Computed values

At the ωB97X-D3(BJ) level, the gas-phase ligand exchange Mo(CH2CHCH2)Cp(CO)2 + SiH3N(CH3)2 → Mo(N(CH3)2)Cp(CO)2 + SiH3CH2CHCH2 shows a bond length r(Mo–C) (reactant 1, reacting bond) of 2.20 angstrom, a Mayer bond order of the reacting Mo-C bond in the first reactant of 1.98, a first reactant's Hirshfeld charge on molybdenum of 0.38 e, a Si–N bond length (reacting bond, second reactant) of 1.72 angstrom, a MBO(Si–N) for the reacting bond in the second reactant of 1.11 and a silicon partial charge in reactant 2 (Hirshfeld scheme) of 0.34 e.